Calculated properties

r2SCAN predicts that Ag-doped CdTe (10^20.7 cm⁻³) grown at 300 °C with an anion share of 0 has a log10 p (cm^-3) of 15.43, a log10 of the solid solubility limit in atoms/cm³ of 12.73 and a supersaturation Δμ of 0.802 eV.
r2SCAN+rVV10 predicts that La$_{2}$CO$_{2}$ (space group C2/m) has a magnetization M of 0.00 μ_B/atom.
r2SCAN gives monoclinic cadmium orthotellurate a magnetization M of 0.00 μ_B/atom.
r2SCAN gives ReGa2Ge (space group P42nm) a volume per atom of 18.2 A^3/atom.
r2SCAN+rVV10 predicts that defect chalcopyrite HgAl$_{2}$Te$_{4}$ has a calculated density of 5.65 g/cm³, an energy relative to competing phases of -28 meV per atom and a cohesive energy of the solid of 3.06 eV/atom. In experiments on it, the density is 5.81 g/cm³ (defect chalcopyrite (uncertain)).
HSE (33% exact exchange) defect energies in mass action predicts that GaAs, doped with 10^18.45 cm⁻³ Zn, grown at 600 °C with anion share 0.45 and 10^−1 bar of hydrogen, annealed at 550 °C has a log10 p (cm^-3) of 18.45 and a supersaturation Δμ of -0.352 eV.
r2SCAN predicts that Cs$_{3}$Li$_{2}$Y$_{5}$O$_{10}$ (space group R3m) has a theoretical smallest valence-to-conduction band separation at the same k-point of 3.17 eV.
r2SCAN predicts that Pt$_{2}$NiAl (space group I4/mmm) has a volume per atom of 13.6 A^3/atom.
r2SCAN gives RuPtAl$_{2}$ (space group P4/mmm) a volume per atom of 13.6 A^3/atom.
r2SCAN predicts that CeCo4B4-type erbium rhodium boride (remark: 4f moments left out) has a magnetization M of 0.00 μ_B/atom. Experiment gives ErRh4B4 (P42/nmc) a saturation moment per atom of 0.944 μB (single crystal, saturation magnetization).
PBE gives ReBe$_{2}$ (space group Fd$\bar{3}$m) a volume per atom of 9.8 A^3/atom.
r2SCAN+rVV10 gives BaAgP7 (space group P21/m) a volume per atom of 25.0 A^3/atom.
r2SCAN predicts that B2 RhZn has a magnetization M of 0.00 μ_B/atom.
PBEsol gives K2Tl10U3O15 (space group Cm) a theoretical bandgap of 1.43 eV.
PBE gives YAc$_{3}$ (space group Pm$\bar{3}$m) a heat of formation of 0.02 eV/atom.
r2SCAN+rVV10 gives LaPt3S4 (space group Pm-3n) a heat of formation of -1.08 eV/atom.